{"compound": "Si3N4 on Si(001)", "system": "N atom (bonded to 3 Si at 1.74 to 1.80 Å; 3.4 Å from the defect's centre; 2.5 Å into the amorphous Si3N4 from the interface) at an N vacancy (charge -1; 3.2 Å into the amorphous Si3N4 from the interface) in a stack", "method": "HSE06 ΔSCF", "remark": "atoms' shifts narrowly missed their lab check; one small model of the interface", "N 1s core-level shift relative to the same atom in the defect-free structure [eV]": -0.79}
{"compound": "pristine β-Si3N4(0001)", "system": "N atom (bonded to 2 C and Hf) of intact adsorbed Hf(NEtMe)4, adsorbate coverage of 0.67 per nm²", "method": "r2SCAN ΔSCF on r2SCAN+rVV10 geometries", "remark": "not checked against measurements; the surface is metastable, as it has a lower form; partly dissociated, with a bond stretched by over 18%", "N 1s core-level shift relative to N bonded to 2 C and one Hf in gas-phase Hf(NEtMe)4 [eV]": 0.52, "initial-state N 1s binding energy shift with respect to N bound to 2 C and Hf in gaseous TEMAH [eV]": 1.54, "final-state contribution to the N 1s core-level shift relative to N bonded to 2 C and Hf in gas-phase Hf(NEtMe)4 [eV]": -1.02}
{"compound": "α-cristobalite SiO2(101) surface with 4.9 single silanol groups per nm²", "system": "N atom (in a molecule with no bond to the surface; bonded to 2 C and Zr; one of 4 alike) of intact adsorbed Zr(NEtMe)4, adsorbate coverage of 0.61 per nm²", "method": "HSE06 ΔSCF on r2SCAN+rVV10 geometries", "remark": "not checked against measurements; at best metastable, as a reacted form is lower", "ΔBE(N 1s) vs. N bonded to 2 C and Zr in Zr(NEtMe)4(g) [eV]": 0.30}
{"compound": "Si(100)-(2×1), with one OH and one H on each dimer, and every OH on the same side of the row", "system": "N atom (in C16H41HfN4; bonded to 2 C and Hf; one of 3 alike) of reacted Hf(NEt2)4 (turned into C16H41HfN4 (with H from the slab, on O)), coverage 0.42 per nm²", "method": "PBEsol ΔSCF on r2SCAN+rVV10 geometries", "remark": "not checked against measurements; the surface is metastable, as it has a lower form; other products may be lower", "ΔEB(N 1s) vs. N bonded to 2 C and Hf in gas-phase Hf[N(C2H5)2]4 [eV]": -0.52}
{"compound": "Si4O5N2 on Si(001)", "system": "N atom (bonded to 3 Si at 1.72 to 1.77 Å; 3.8 Å from the defect's centre; 1.7 Å into the amorphous Si4O5N2 from the interface) at a Si dangling bond (backed by three Si, a model of the Pb1 centre) with added O (charge +1; 0.5 Å into the Si from the interface) in a stack", "method": "PBEsol ΔSCF on HSE06 geometries", "remark": "atoms' shifts narrowly missed their lab check; one small model of the interface", "N 1s BE shift (reference: mean peak position inside the amorphous Si4O5N2, defect absent) [eV]": -0.09, "initial-state part of ΔEB(N 1s) w.r.t. the mean EB of interior sites in amorphous Si4O5N2 with the defect absent [eV]": 0.40, "final-state relaxation component of the nitrogen 1s photoemission shift from the average line inside the amorphous Si4O5N2 before the defect is introduced [eV]": -0.49}
{"compound": "wurtzite GaN", "system": "Ni_i center, charge 0, atom: N with 1 Ni at 1.87 Å and 3 Ga at 1.88 to 1.96 Å, 1.9 Å from the defect", "method": "PBEsol ΔSCF on r2SCAN geometries", "remark": "such values missed their lab check", "ΔEB(N 1s) relative to the perfect crystal [eV]": -0.41}
{"compound": "bare monoclinic HfO2(001)", "system": "N atom (bonded to N and O) of intact adsorbed N2O, coverage 0.95 per nm²", "method": "r2SCAN ΔSCF on r2SCAN+rVV10 geometries", "remark": "not checked against measurements; the surface is metastable, as it has a lower form; less sure, as electrons probably drifted into a level that the hole pulls down", "core-level N 1s binding-energy shift (relative to N bonded to N and O in gaseous N2O) [eV]": -5.52, "final-state (screening) part of the N 1s shift (relative to N bonded to N and O in gaseous N2O) [eV]": -3.12}
{"compound": "clean Mo(110)", "system": "N atom (in C3H11AlN; bonded to 3 C and Al) of reacted AlH3(NMe3) (split into C3H11AlN (on Mo) and H (on Mo)), adsorbate coverage of 0.89 per nm²", "method": "RPBE ΔSCF on r2SCAN+rVV10 geometries", "remark": "not checked against measurements; other products may be lower; the hole is probably overscreened in this small cell", "core-level N 1s binding-energy shift (relative to N bonded to 3 C and Al in gaseous AlH3(NMe3), after adding the adsorbate-free surface's work function) [eV]": 0.03}